Relaxed structures from a DFT study of interstitial H in amorphous Ga-Zn oxide (Ga:Zn = 1:5)

They can include metastable forms and reference structures, such as a clean host or a free molecule. Learned potentials proposed many of the starting structures, and made any amorphous part.

A periodic cell (Ga12HO78Zn60, charge -1), relaxed in r2SCAN:
151
Lattice="12.4148 0 0 0 12.4148 0 0 0 12.4148" pbc="T T T"
Ga 0.359 11.421 0.222
Zn 11.174 8.178 0.324
H 3.486 7.719 0.469
Zn 9.042 5.981 0.77
Zn 10.661 1.411 0.916
O 1.743 5.151 0.911
O 9.39 7.865 1.029
Zn 2.055 7.267 1.067
O 0.414 8.132 1.205
Zn 5.336 0.268 1.297
O 4.698 5.002 1.335
O 10.728 5.006 1.334
Zn 7.485 9.472 1.287
O 3.473 0.583 1.41
O 5.96 8.226 1.461
O 9.693 12.178 1.564
Zn 6.628 3.383 1.663
O 7.533 5.169 1.695
O 6.742 1.469 1.937
O 6.282 11.066 1.904
Zn 5.971 6.386 2.04
O 0.623 11.308 2.075
Ga 3.029 4.938 2.199
Zn 7.832 12.168 2.491
O 11.362 2.149 2.63
Zn 0.428 9.426 2.566
Zn 2.699 11.731 2.589
Ga 11.249 4.062 2.824
O 2.595 6.587 2.943
Zn 9.372 8.214 2.92
Zn 5.24 9.657 2.851
Zn 0.199 0.657 3.078
O 8.507 10.077 3.093
Zn 10.255 11.075 3.241
O 3.44 10.138 3.291
O 3.565 3.684 3.437
Zn 8.27 4.853 3.512
O 10.974 9.249 3.482
O 0.319 4.739 3.602
O 1.941 0.678 3.834
O 6.719 3.643 3.822
O 8.458 6.79 3.949
Zn 6.632 1.672 3.951
O 5.292 6.047 3.967
O 9.849 3.874 4.052
Zn 0.884 6.556 4.083
O 8.324 0.734 4.215
Zn 10.093 1.608 4.21
Ga 3.069 2.032 4.239
O 0.982 8.573 4.291
O 11.29 12.281 4.344
Ga 5.102 4.209 4.48
O 6.146 8.985 4.528
O 4.816 1.575 4.615
Zn 3.598 6.814 4.584
Zn 6.69 7.135 4.825
Zn 2.547 9.603 4.869
Zn 7.853 9.88 4.925
Ga 11.723 8.771 5.108
Zn 0.895 4.123 5.302
O 11.479 6.979 5.376
O 2.152 5.776 5.647
Zn 9.511 6.944 5.573
O 2.207 2.801 5.685
Zn 0.074 11.69 5.8
O 3.562 8.235 5.92
Zn 10.34 3.891 5.979
Zn 5.101 9.373 6.116
O 10.005 2.014 6.247
O 8.91 8.67 6.24
Zn 8.444 0.65 6.29
O 4.806 4.127 6.267
Zn 4.955 1.063 6.448
O 1.705 10.571 6.373
O 7.938 11.12 6.405
O 11.522 9.975 6.483
O 4.997 11.33 6.494
O 6.82 6.564 6.678
O 12.094 4.177 6.793
O 9.646 5.48 6.826
Zn 2.967 4.316 6.951
O 0.234 0.643 7.112
O 6.764 1.218 7.143
Zn 11.78 6.109 7.136
Zn 2.492 7.082 7.124
Zn 9.684 10.282 7.247
Zn 1.724 1.787 7.295
Zn 3.165 11.355 7.306
Zn 5.407 5.514 7.501
O 3.385 0.862 7.556
Ga 11.029 1.24 7.633
Zn 7.632 8.117 7.626
Ga 6.51 11.285 7.587
Zn 8.064 5.291 7.66
Zn 0.671 9.487 7.666
O 0.745 7.482 7.828
O 6.131 9.329 7.824
O 9.814 12.297 7.811
O 3.686 5.966 8.189
O 1.904 3.454 8.418
Zn 6.684 2.556 8.533
O 6.744 4.583 8.749
Zn 12.408 3.929 8.83
O 11.559 5.75 9.123
O 11.398 2.164 9.236
O 3.628 10.918 9.196
O 8.234 7.272 9.327
Zn 4.94 9.39 9.342
O 9.508 9.87 9.261
O 6.911 11.636 9.34
Zn 3.97 0.4 9.44
Zn 8.812 11.81 9.397
O 5.004 2.085 9.52
O 0.563 9.36 9.603
Zn 3.267 2.926 9.678
Ga 0.274 7.275 9.707
Zn 9.932 6.41 10.005
Zn 3.516 6.552 10.001
O 7.918 2.203 10.091
Zn 7.072 5.975 10.242
Zn 11.156 9.69 10.237
Zn 9.842 1.804 10.378
O 3.632 8.435 10.383
Zn 8.094 9.021 10.359
Zn 2.328 9.889 10.408
O 2.393 1.305 10.519
O 1.609 6.438 10.653
Zn 0.51 1.69 10.776
O 11.17 7.729 10.812
O 6.202 9.153 10.874
O 9.795 12.39 10.911
Zn 6.198 1.656 11.026
O 3.395 4.318 11.042
O 0.309 3.71 11.085
O 5.398 6.251 11.118
Zn 6.414 11.054 11.22
O 8.758 5.428 11.269
Zn 8.182 3.597 11.464
Ga 1.687 4.834 11.551
O 5.295 0.096 11.682
O 1.95 11.053 11.864
Zn 3.04 0.279 12.024
Ga 4.944 4.67 11.964
Zn 4.975 8.087 12.028
O 9.869 2.734 12.135
O 6.276 3.391 12.075
O 8.205 10.276 12.062
Zn 11.253 4.078 12.21
O 11.29 10.306 12.184
O 12.252 0.759 12.343
Ga 9.696 11.298 12.338

A periodic cell (Ga12HO78Zn60, charge -1), relaxed in HSE06:
151
Lattice="12.4148 0 0 0 12.4148 0 0 0 12.4148" pbc="T T T"
Ga 0.354 11.421 0.222
Zn 11.188 8.172 0.312
H 3.503 7.669 0.482
Zn 9.052 5.969 0.77
Zn 10.655 1.404 0.917
O 1.756 5.13 0.912
O 9.42 7.844 1.028
Zn 2.051 7.248 1.072
O 0.434 8.158 1.178
Zn 5.346 0.285 1.295
O 4.705 4.991 1.338
O 10.737 4.99 1.335
Zn 7.466 9.509 1.303
O 3.482 0.581 1.405
O 5.959 8.24 1.467
O 9.685 12.17 1.557
Zn 6.596 3.4 1.675
O 7.535 5.175 1.697
O 6.286 11.085 1.924
O 6.737 1.489 1.955
Zn 5.972 6.394 2.034
O 0.618 11.311 2.068
Ga 3.037 4.929 2.198
Zn 7.831 12.202 2.492
O 11.353 2.144 2.628
Zn 0.426 9.425 2.56
Zn 2.699 11.748 2.595
Ga 11.241 4.05 2.827
O 2.584 6.565 2.945
Zn 9.377 8.212 2.906
Zn 5.236 9.674 2.861
Zn 0.199 0.658 3.078
O 8.511 10.065 3.096
Zn 10.256 11.072 3.231
O 3.437 10.154 3.302
O 3.576 3.684 3.44
Zn 8.272 4.854 3.51
O 10.978 9.25 3.477
O 0.299 4.73 3.61
O 1.942 0.704 3.819
O 6.708 3.66 3.827
Zn 6.634 1.695 3.974
O 5.287 6.063 3.962
O 8.463 6.792 3.952
O 9.846 3.872 4.051
Zn 0.876 6.543 4.087
O 8.321 0.73 4.222
Zn 10.093 1.592 4.222
Ga 3.083 2.034 4.248
O 0.974 8.567 4.282
O 11.296 12.272 4.34
Ga 5.1 4.232 4.478
O 6.15 8.991 4.535
O 4.811 1.547 4.619
Zn 3.584 6.803 4.583
Zn 6.696 7.14 4.815
Zn 2.53 9.599 4.866
Zn 7.857 9.88 4.926
Ga 11.723 8.77 5.097
Zn 0.894 4.114 5.301
O 11.475 6.989 5.381
O 2.14 5.772 5.649
Zn 9.512 6.942 5.576
O 2.21 2.801 5.682
Zn 0.067 11.691 5.814
O 3.546 8.231 5.91
Zn 10.34 3.887 5.977
Zn 5.092 9.345 6.11
O 10.026 2.01 6.245
O 8.907 8.668 6.246
Zn 8.431 0.659 6.311
O 4.79 4.161 6.254
O 1.706 10.568 6.378
O 7.932 11.115 6.42
Zn 4.992 1.04 6.457
O 11.523 9.968 6.472
O 5.012 11.306 6.515
O 6.816 6.561 6.667
O 12.094 4.179 6.79
O 9.64 5.472 6.822
Zn 2.961 4.316 6.948
O 0.238 0.643 7.122
O 6.79 1.368 7.068
Zn 11.78 6.104 7.135
Zn 2.486 7.074 7.12
Zn 9.692 10.278 7.248
Zn 1.74 1.78 7.288
Zn 3.171 11.35 7.308
O 3.398 0.85 7.543
Zn 5.397 5.522 7.505
Ga 11.034 1.241 7.632
Zn 8.045 5.283 7.626
Zn 7.641 8.09 7.629
Ga 6.511 11.168 7.598
Zn 0.663 9.481 7.66
O 0.742 7.48 7.831
O 6.11 9.272 7.832
O 9.819 12.3 7.803
O 3.682 5.983 8.196
O 1.91 3.446 8.417
Zn 6.685 2.587 8.533
Zn 12.407 3.922 8.821
O 6.739 4.612 8.75
O 11.56 5.746 9.123
O 11.392 2.163 9.232
O 3.627 10.915 9.199
O 8.237 7.285 9.342
O 9.509 9.875 9.262
O 6.91 11.634 9.309
Zn 3.966 0.407 9.425
Zn 4.924 9.388 9.367
Zn 8.818 11.806 9.383
O 5.003 2.091 9.509
O 0.563 9.359 9.594
Zn 3.265 2.927 9.694
Ga 0.274 7.266 9.701
Zn 9.934 6.412 10.005
Zn 3.509 6.553 10.012
O 7.917 2.222 10.087
Zn 7.082 5.972 10.243
Zn 11.162 9.686 10.236
Zn 9.837 1.807 10.379
O 3.621 8.432 10.406
Zn 8.095 9.022 10.373
Zn 2.318 9.89 10.41
O 2.403 1.301 10.523
O 1.599 6.426 10.654
Zn 0.521 1.691 10.787
O 11.179 7.728 10.8
O 6.198 9.174 10.875
O 9.75 12.399 10.92
Zn 6.19 1.681 11.016
O 3.401 4.327 11.048
O 0.321 3.704 11.094
O 5.409 6.253 11.127
Zn 6.428 11.072 11.204
O 8.766 5.421 11.266
Zn 8.184 3.593 11.475
Ga 1.692 4.83 11.554
O 5.316 0.108 11.683
O 1.94 11.057 11.863
Zn 3.048 0.266 12.026
Ga 4.948 4.679 11.966
Zn 4.983 8.091 12.031
O 9.871 2.73 12.135
O 6.274 3.402 12.079
O 8.205 10.272 12.067
Zn 11.256 4.062 12.211
O 11.284 10.318 12.172
O 12.24 0.75 12.334
Ga 9.691 11.296 12.332

A periodic cell (Ga12HO78Zn60, charge -1), relaxed in r2SCAN:
151
Lattice="12.4148 0 0 0 12.4148 0 0 0 12.4148" pbc="T T T"
O 12.326 0.739 0.125
Zn 4.809 8.958 0.122
Ga 0.402 11.356 0.228
Zn 11.063 8.266 0.278
Zn 9.067 6.029 0.733
Zn 10.641 1.387 0.938
O 1.659 4.801 1.005
O 9.286 7.916 1.034
O 4.594 5.411 1.196
Zn 5.377 0.28 1.338
O 10.924 5.104 1.294
O 0.17 7.886 1.32
Zn 7.573 9.495 1.318
O 3.506 0.537 1.398
O 9.706 12.155 1.549
O 6.009 8.321 1.597
Zn 6.786 3.377 1.664
O 7.567 5.205 1.668
Zn 0.453 6.128 1.822
O 6.816 1.49 1.903
O 6.332 11.096 1.939
Zn 6.025 6.465 2.062
O 0.699 11.173 2.062
Ga 3.063 5.089 2.189
Zn 0.518 9.282 2.535
Zn 7.875 12.164 2.52
O 11.355 2.141 2.647
Zn 2.746 11.718 2.608
Ga 11.191 4.012 2.81
Zn 9.388 8.22 2.943
Zn 0.233 0.6 3.004
O 2.437 6.578 3.037
Zn 5.307 9.75 2.975
O 8.547 10.098 3.113
Zn 10.32 11.047 3.198
O 3.657 3.717 3.305
O 3.514 10.203 3.415
O 0.21 4.911 3.522
Zn 8.249 4.919 3.534
O 10.992 9.228 3.47
O 1.955 0.725 3.769
O 6.73 3.674 3.783
Zn 6.641 1.694 3.925
O 9.812 3.916 4.012
O 5.275 6.093 3.954
O 8.468 6.819 3.979
Ga 3.101 2.078 4.137
O 8.318 0.745 4.208
Zn 10.123 1.54 4.206
O 11.341 12.263 4.302
Ga 5.11 4.247 4.439
Zn 0.922 6.708 4.439
O 1.006 8.721 4.371
O 4.825 1.562 4.559
Zn 3.566 6.833 4.626
O 6.203 9.021 4.598
Zn 6.683 7.165 4.839
Zn 2.588 9.693 4.97
Zn 7.914 9.895 4.95
Ga 11.712 8.884 5.126
Zn 0.959 4.2 5.186
O 11.541 7.074 5.419
O 2.237 2.86 5.582
Zn 9.573 6.978 5.578
O 2.156 5.842 5.755
Zn 0.09 11.748 5.839
Zn 10.397 3.909 5.921
O 3.607 8.262 5.948
O 9.963 2.046 6.15
O 4.811 4.11 6.211
Zn 5.138 9.399 6.168
Zn 8.431 0.664 6.27
O 8.965 8.688 6.255
Zn 4.928 1.058 6.397
O 7.958 11.141 6.416
O 11.521 10.061 6.513
O 1.72 10.645 6.464
O 4.995 11.348 6.538
O 12.154 4.213 6.679
O 6.846 6.552 6.676
O 9.725 5.497 6.794
Zn 2.954 4.378 6.946
O 0.19 0.77 7.073
Zn 11.902 6.115 7.147
O 6.736 1.155 7.157
Zn 1.734 1.845 7.21
Zn 9.682 10.338 7.271
Zn 2.702 7.318 7.417
Zn 3.195 11.384 7.409
Zn 8.102 5.211 7.49
Zn 5.442 5.458 7.466
O 3.384 0.92 7.559
Ga 10.969 1.343 7.584
Zn 7.672 8.114 7.621
Ga 6.532 11.337 7.606
Zn 0.675 9.488 7.668
O 0.779 7.495 7.849
O 6.211 9.364 7.848
O 9.798 12.366 7.812
O 3.735 5.808 8.201
O 1.893 3.454 8.405
Zn 6.724 2.479 8.551
O 6.841 4.495 8.645
Zn 12.407 3.904 8.797
O 11.102 2.443 9.049
O 11.638 5.75 9.142
O 8.287 7.281 9.331
O 3.257 8.36 9.286
Zn 4.909 9.343 9.302
O 9.462 9.918 9.266
O 3.741 11.027 9.294
Zn 4.016 0.513 9.437
O 6.933 11.674 9.367
Zn 8.831 11.873 9.418
O 5.029 2.189 9.55
O 0.504 9.401 9.6
Zn 3.278 3.021 9.663
Ga 0.3 7.33 9.723
Zn 9.992 6.423 9.933
Zn 3.446 6.547 9.96
Zn 7.28 5.789 10.071
O 7.892 2.178 10.171
Zn 11.118 9.721 10.199
Zn 8.041 9.018 10.335
Zn 2.347 9.873 10.259
Zn 9.869 1.842 10.367
O 2.575 1.399 10.667
O 1.607 6.518 10.76
O 11.153 7.756 10.795
O 9.881 0.011 10.916
O 5.531 6.242 10.883
O 6.082 9.051 10.879
O 3.415 4.482 11.016
Zn 6.168 1.691 11.079
O 0.363 3.698 11.104
H 5.686 7.15 11.23
Zn 6.371 11.023 11.153
Zn 0.865 1.786 11.3
O 8.882 5.366 11.261
Zn 8.189 3.569 11.507
Ga 1.688 4.901 11.601
O 5.33 0.097 11.713
O 1.935 11.02 11.742
Zn 3.227 0.061 11.994
Ga 4.951 4.753 11.971
O 8.174 10.282 12.017
O 6.251 3.476 12.116
Zn 11.202 4.102 12.096
O 9.876 2.735 12.188
O 11.281 10.303 12.189
Ga 9.676 11.302 12.308

A periodic cell (Ga12HO78Zn60, charge -1), relaxed in HSE06:
151
Lattice="12.4148 0 0 0 12.4148 0 0 0 12.4148" pbc="T T T"
O 12.319 0.748 0.135
Zn 4.597 8.917 0.134
Ga 0.386 11.367 0.234
Zn 11.08 8.257 0.275
Zn 9.072 6.013 0.724
Zn 10.632 1.39 0.943
O 1.684 4.803 0.998
O 9.314 7.886 1.022
O 4.618 5.368 1.211
Zn 5.386 0.289 1.329
O 10.936 5.083 1.294
O 0.179 7.878 1.325
Zn 7.492 9.536 1.303
O 3.515 0.527 1.386
O 9.7 12.158 1.545
O 5.965 8.341 1.603
Zn 6.745 3.4 1.664
O 7.565 5.215 1.666
Zn 0.481 6.123 1.825
O 6.808 1.512 1.909
Zn 6.019 6.489 2.049
O 6.325 11.123 1.979
O 0.688 11.174 2.059
Ga 3.076 5.082 2.19
Zn 0.52 9.28 2.532
Zn 7.875 12.183 2.526
Zn 2.743 11.735 2.611
O 11.34 2.148 2.655
Ga 11.191 4.016 2.82
Zn 9.37 8.236 2.912
Zn 0.23 0.608 3.01
O 2.434 6.563 3.033
Zn 5.288 9.754 2.983
O 8.545 10.1 3.106
Zn 10.322 11.043 3.188
O 3.661 3.721 3.317
O 3.503 10.224 3.433
O 0.211 4.912 3.525
Zn 8.248 4.927 3.524
O 10.986 9.226 3.467
O 1.957 0.76 3.744
O 6.721 3.691 3.781
Zn 6.636 1.714 3.925
O 9.816 3.943 4.014
O 5.272 6.104 3.951
O 8.464 6.829 3.972
O 8.312 0.753 4.215
Zn 10.124 1.525 4.219
Ga 3.111 2.085 4.152
O 11.344 12.257 4.3
Ga 5.11 4.267 4.438
O 0.995 8.718 4.368
Zn 0.919 6.709 4.45
O 4.822 1.549 4.567
Zn 3.559 6.829 4.623
O 6.203 9.028 4.603
Zn 6.683 7.173 4.83
Zn 7.914 9.9 4.945
Zn 2.57 9.689 4.975
Ga 11.704 8.882 5.116
Zn 0.964 4.201 5.189
O 11.538 7.08 5.419
O 2.237 2.859 5.587
Zn 9.573 6.973 5.565
O 2.153 5.838 5.751
Zn 10.393 3.911 5.925
O 3.598 8.263 5.937
Zn 0.081 11.744 5.86
O 9.971 2.045 6.152
O 4.805 4.125 6.201
O 8.97 8.689 6.242
Zn 5.134 9.388 6.166
Zn 8.421 0.667 6.283
Zn 4.942 1.032 6.403
O 7.959 11.137 6.424
O 11.524 10.052 6.506
O 1.722 10.643 6.479
O 5.001 11.337 6.558
O 12.153 4.216 6.675
O 6.835 6.551 6.665
O 9.724 5.499 6.789
Zn 2.954 4.383 6.95
O 0.187 0.775 7.076
O 6.744 1.196 7.144
Zn 11.895 6.115 7.147
Zn 1.744 1.839 7.211
Zn 9.687 10.334 7.27
Zn 2.711 7.322 7.423
Zn 3.2 11.371 7.432
Zn 8.097 5.245 7.489
Zn 5.445 5.443 7.471
O 3.385 0.904 7.56
Ga 10.968 1.343 7.585
Zn 7.673 8.109 7.599
Ga 6.537 11.287 7.612
Zn 0.673 9.479 7.673
O 0.777 7.489 7.846
O 6.206 9.343 7.839
O 9.8 12.368 7.812
O 3.739 5.806 8.206
O 1.901 3.446 8.408
Zn 6.726 2.493 8.554
O 6.852 4.513 8.652
Zn 12.408 3.898 8.781
O 11.1 2.439 9.046
O 11.647 5.744 9.143
O 3.256 8.356 9.246
O 8.312 7.264 9.293
Zn 4.916 9.324 9.322
O 9.482 9.912 9.267
O 3.751 11.018 9.312
Zn 4.014 0.512 9.434
O 6.94 11.655 9.355
Zn 8.838 11.858 9.418
O 5.033 2.189 9.546
O 0.516 9.386 9.602
Zn 3.282 3.02 9.679
Ga 0.308 7.324 9.716
Zn 10.003 6.422 9.935
Zn 3.449 6.563 9.961
Zn 7.276 5.819 10.073
O 7.898 2.176 10.168
Zn 11.136 9.714 10.213
Zn 8.046 9.018 10.309
Zn 2.366 9.849 10.294
Zn 9.871 1.832 10.368
O 2.597 1.398 10.68
O 1.609 6.508 10.752
O 11.168 7.75 10.791
O 6.133 9.027 10.838
O 9.875 0.005 10.922
O 5.545 6.267 10.905
O 3.432 4.491 11.02
Zn 6.168 1.692 11.071
O 0.392 3.688 11.126
Zn 6.347 10.987 11.142
O 8.871 5.368 11.249
H 5.689 7.186 11.226
Zn 0.891 1.776 11.321
Zn 8.196 3.568 11.493
Ga 1.707 4.901 11.599
O 5.35 0.089 11.71
O 1.896 11.051 11.723
Zn 3.241 0.031 11.992
Ga 4.965 4.768 11.966
O 8.172 10.288 12.03
O 6.259 3.49 12.104
Zn 11.232 4.071 12.116
O 9.881 2.736 12.181
O 11.273 10.309 12.195
Ga 9.667 11.298 12.311
